ε-TiH2 (I4/mmm), O substituting for H, 25% O; GGA-PBEsol; D(E) averaged from about 0.4 eV below to about 0.4 eV above EF 0.374 states/eV per atom
CuO (cupric oxide) (P6_3mc, no. 186), substitutional Ga on the Cu site (Ga_Cu), 25% Ga-doped; revPBE+D3(BJ) (remark: doubtful); D(E) averaged from about 0.4 eV below to about 0.4 eV above EF 0.706 states/eV per atom
Ti3VAl2C2 (P3m1, no. 156), substitutional N on the C site (N_C) (next to 3 Ti and 3 V), 25% N-doped; GGA-PBEsol; D(E) averaged from about 0.4 eV below to about 0.4 eV above EF 0.464 states/eV per atom
TiNbCo6 (P4/mmm, no. 123); r²SCAN; D(E) averaged from about 0.4 eV below to about 0.4 eV above EF 1.019 states/eV per atom
VTaC2 (R-3m, no. 166); r²SCAN; D(E) averaged from about 0.4 eV below to about 0.4 eV above EF 0.412 states/eV per atom
spinel Fe2GaO4; PBE+U; D(E) averaged from about 0.4 eV below to about 0.4 eV above EF 0.320 states/eV per atom; near-EF spin polarization -100 %; maximum spin magnetic moment on a single atom 4.147 μB
Zr2InC MAX phase; DFT-LDA; D(E) averaged from about 0.4 eV below to about 0.4 eV above EF 0.344 states/eV per atom
CdSnAs2 (cadmium tin arsenide) (R-3m, no. 166); GGA-PBE; D(E) averaged from about 0.4 eV below to about 0.4 eV above EF 0.502 states/eV per atom
ordered GaSb0.75P0.25 (P-43m, no. 215), substitutional Se on the Sb site (Se_Sb), 16.7% Se-doped; WC; D(E) averaged from about 0.4 eV below to about 0.4 eV above EF 0.172 states/eV per atom
ZrTi3N4 (Pm-3m), V substituting for Zr, 1 in 4; GGA-PBEsol; D(E) averaged from about 0.4 eV below to about 0.4 eV above EF 0.421 states/eV per atom
AuCuSn2 (P3m1, no. 156), neutral Cu antisite on the Sn site (Cu_Sn) (site 4 of 6), calculated in a cell of 36 atoms; r2SCAN+D3(BJ)-ATM; D(E) averaged from about 0.4 eV below to about 0.4 eV above EF 0.330 states/eV per atom
AgCuIn4 (I422, no. 97), neutral In antisite on the Cu site (In_Cu), calculated in a cell of 24 atoms; optB88-vdW (remark: doubtful); D(E) averaged from about 0.4 eV below to about 0.4 eV above EF 0.374 states/eV per atom